Calculated properties

Task: estimate the r2SCAN meta-GGA result for the O<sub>C</sub>-P<sub>C</sub> complex in 4H-SiC (4H polytype, charge +1, on the C site with 4 Si at 1.89 Å, atom: P with 4 Si at 2.16 to 2.24 Å, part of the defect).
Answer: Bader charge of P (ground state) -1.95 e